DFT results

Nb3S4 (space group No. 176), Sb substituting for Nb (Sb_Nb), 1 in 12
functional: r2SCAN+SOC
density of states within about 0.4 eV of the Fermi level: 0.276 states/eV per atom

BaScSi (space group P4/nmm), Pb substituting for Si, 1 in 8
functional: r2SCAN
density of states within about 0.4 eV of the Fermi level: 0.797 states/eV per atom

Sc4Rh2PdZn (space group No. 166)
functional: GAM
density of states within about 0.4 eV of the Fermi level: 0.688 states/eV per atom

PdPt3Si8 (space group C2/m)
functional: GAM
remark: doubtful: the k-mesh, or the interpolation on it, may be too coarse
density of states within about 0.4 eV of the Fermi level: 0.311 states/eV per atom

Mo3PtSe2S2Te4 (space group No. 8)
functional: HSE06
density of states within about 0.4 eV of the Fermi level: 0.195 states/eV per atom

MgPtP (space group No. 26), C substituting for P (C_P) (site 1 of 2), 1 in 8
functional: PBEsol
density of states within about 0.4 eV of the Fermi level: 0.236 states/eV per atom

Mg4ZrNb3N8 (space group No. 166), neutral missing Nb atom (v_Nb), 32-atom cell
functional: r2SCAN+SOC
density of states within about 0.4 eV of the Fermi level: 0.154 states/eV per atom

RuRh3Al4 (space group No. 47), neutral interstitial O (O_i), 32-atom cell
functional: r2SCAN+D3(BJ)
density of states within about 0.4 eV of the Fermi level: 0.249 states/eV per atom

Ti6PtSn (space group No. 200), Au substituting for Pt (Au_Pt), 1 in 4
functional: PBEsol+SOC
density of states within about 0.4 eV of the Fermi level: 1.187 states/eV per atom

Rh2ZnSn4 (space group R-3m), Cu substituting for Zn, 1 in 4
functional: LDA
density of states within about 0.4 eV of the Fermi level: 0.437 states/eV per atom

NbSn2S4Se2 (space group No. 12), neutral missing Se atom (v_Se), 27-atom cell
functional: rev-vdW-DF2
density of states within about 0.4 eV of the Fermi level: 0.319 states/eV per atom

Ta2W2MoRu5 (space group No. 10)
functional: PBEsol
density of states within about 0.4 eV of the Fermi level: 0.640 states/eV per atom

Co3NiP4 (space group Pm), Fe substituting for Co (site 1 of 3), 1 in 12
functional: GAM
remark: doubtful: it relaxed to a cell whose proportions differ from the given one's by over 8%
density of states within about 0.4 eV of the Fermi level: 0.516 states/eV per atom

Rh3Cu3S8 (space group No. 166)
functional: PBEsol
density of states within about 0.4 eV of the Fermi level: 0.634 states/eV per atom
shear modulus (Hill average): 28.11 GPa
Young's modulus (Hill average): 78.14 GPa
elastic constant C11: 164.2 GPa
elastic constant C12: 98.26 GPa
elastic constant C13: 100.2 GPa

WC-type ZrTe, P substituting for Te (P_Te), 1 in 18
functional: r2SCAN
density of states within about 0.4 eV of the Fermi level: 0.292 states/eV per atom

Y3ZrRh4 (space group No. 123)
functional: HSE12
density of states within about 0.4 eV of the Fermi level: 0.389 states/eV per atom